{"formula": "Ni9Zr2Hf", "sg": "No. 123", "xc": "DFT (r2SCAN)", "E_form [eV atom⁻¹]": -0.42}
{"formula": "Ni6OF11", "sg": "No. 1", "xc": "r²SCAN+U", "E_form [eV atom⁻¹]": -2.15}
{"formula": "TmSO5H", "sg": "No. 14", "xc": "DFT (r2SCAN)", "E_form [eV atom⁻¹]": -2.31}
{"formula": "AlSr2Ge", "sg": "No. 11", "xc": "DFT (r2SCAN)", "E_form [eV atom⁻¹]": -0.52}
{"formula": "SnPdNi", "sg": "No. 11", "xc": "DFT (r2SCAN)", "E_form [eV atom⁻¹]": -0.30}
{"formula": "TlIrMgH6", "sg": "No. 149", "xc": "DFT (r2SCAN)", "E_form [eV atom⁻¹]": -0.23}
{"formula": "ZnRu2MgY4", "sg": "No. 166", "xc": "DFT (r2SCAN)", "E_form [eV atom⁻¹]": -0.28}
{"formula": "In4AuPt3Sr2", "sg": "No. 115", "xc": "DFT (r2SCAN)", "E_form [eV atom⁻¹]": -0.75}
{"formula": "TaZnSr2O6", "sg": "No. 12", "xc": "DFT (r2SCAN)", "E_form [eV atom⁻¹]": -2.73}
{"formula": "SnCoLa5", "sg": "No. 123", "xc": "DFT (r2SCAN)", "E_form [eV atom⁻¹]": -0.28}
{"formula": "FeCuF6", "sg": "No. 148", "xc": "r²SCAN+U", "E_form [eV atom⁻¹]": -2.11}
{"formula": "MnCuBr6", "sg": "No. 2", "xc": "r²SCAN+U+rVV10", "E_form [eV atom⁻¹]": -0.50}
{"formula": "Pb2CaAs2O6", "sg": "No. 12", "xc": "DFT (r2SCAN)", "E_form [eV atom⁻¹]": -1.70}
{"formula": "Cu2NiCa2", "sg": "No. 71", "xc": "DFT (r2SCAN)", "E_form [eV atom⁻¹]": -0.09}
{"formula": "ZnNi3YB", "sg": "No. 191", "xc": "DFT (r2SCAN)", "E_form [eV atom⁻¹]": -0.53}
{"formula": "LuMn2Ge2", "sg": "I4/mmm", "xc": "DFT (r2SCAN)", "E_form [eV atom⁻¹]": -0.50}
{"formula": "MnGeO", "sg": "Cm", "xc": "DFT (r2SCAN)", "E_form [eV atom⁻¹]": -0.98}
{"formula": "W3Nb2Ta4", "sg": "No. 164", "xc": "DFT (r2SCAN)", "E_form [eV atom⁻¹]": -0.06}
{"formula": "CaY5Ag4", "sg": "P4/mmm", "xc": "DFT (r2SCAN)", "E_form [eV atom⁻¹]": -0.22}
{"formula": "SnY3Rb3Se8", "sg": "No. 166", "xc": "r²SCAN+rVV10", "E_form [eV atom⁻¹]": -1.69}
{"formula": "CsLiSeCl6", "sg": "P312", "xc": "r²SCAN+rVV10", "E_form [eV atom⁻¹]": -1.27}
{"formula": "BiCu4Mg", "sg": "No. 216", "xc": "DFT (r2SCAN)", "E_form [eV atom⁻¹]": 0.01}
{"formula": "Ag2Mg2Y", "sg": "No. 164", "xc": "DFT (r2SCAN)", "E_form [eV atom⁻¹]": -0.16}
{"formula": "CeI2Br2", "sg": "No. 15", "xc": "r²SCAN+rVV10", "E_form [eV atom⁻¹]": -1.47}
{"formula": "PtFe2", "sg": "No. 71", "xc": "DFT (r2SCAN)", "E_form [eV atom⁻¹]": -0.22}
{"formula": "CdPb2TeO6", "sg": "No. 15", "xc": "DFT (r2SCAN)", "E_form [eV atom⁻¹]": -1.27}
{"formula": "Na2HgThS4", "sg": "P2/m", "xc": "DFT (r2SCAN)", "E_form [eV atom⁻¹]": -1.43}
{"formula": "CoMn2O4", "sg": "P41", "xc": "r²SCAN+U", "E_form [eV atom⁻¹]": -1.81}
{"formula": "YNaGe2O6", "sg": "No. 15", "xc": "DFT (r2SCAN)", "E_form [eV atom⁻¹]": -2.43}
{"formula": "Rh3Ru5", "sg": "No. 25", "xc": "DFT (r2SCAN)", "E_form [eV atom⁻¹]": 0.00}
{"formula": "GaZr5", "sg": "No. 123", "xc": "DFT (r2SCAN)", "E_form [eV atom⁻¹]": -0.15}
{"formula": "Pd2NiK3O6", "sg": "No. 12", "xc": "r²SCAN+U", "E_form [eV atom⁻¹]": -1.14}